DFT results

Formula	Case	Functional	Remark	Result
short-circuited W(110)/Pca2_1-Hf0.5Zr0.5O2(001)/W(110) heterostructure	thickness 8 cation planes, ordered alloy, bcc W electrodes strained onto the film, abrupt single-domain, P with respect to cubic fluorite, top interface with its first electrode layer replaced by Ti	r2SCAN+rVV10	not checked against measurements	energy difference between the two polarisation directions (upward minus downward) 0.91 J m⁻²; top-electrode voltage at which both polarization states are equally stable (to first order) -0.86 V
CH(ads) → C(ads) + H(ads) on Ir(111) covered with 3.9 N atoms nm⁻²	supercell area of 1.03 nm²	harmonic transition-state theory on r2SCAN+rVV10//rev-vdW-DF2	the same calculation in rev-vdW-DF2 missed its lab check on clean surfaces' barriers	log10(k_f/s⁻¹) at 200 °C 1.1; log10(k_f/s⁻¹) at 300 °C 3.3; log10(k_f/s⁻¹) at 400 °C 4.8; log10 of the site-normalized backward rate constant in s⁻¹ at unit coverages, 300 °C 8.3
single Ga adatom on 1L-MoSe2	-	transition-state theory on PBEsol with r2SCAN+rVV10's prefactor	the same calculation in r2SCAN+rVV10 missed its lab check on barriers	hopping rate per path in the easiest direction at 25 °C 2.2e+09 s⁻¹; hopping rate per path in the easiest direction at 100 °C 1e+10 s⁻¹; hopping rate per path in the easiest direction at 250 °C 5.6e+10 s⁻¹; hopping rate per path in the easiest direction at 400 °C 1.4e+11 s⁻¹
polar Pca2₁ ZrO2 with anion-site C at 1.56% and charge-compensating O vacancies at 1.56% of the O sites	unstrained Zr32CO62 supercell	r2SCAN+rVV10	not checked against measurements	bulk modulus K (VRH) 216 GPa; polycrystalline shear modulus in the Hill approximation 101 GPa